B2 nickel monoaluminide(101) (Pm-3m), 12.2 Å film by LDA => surface energy γ 2.05 J/m²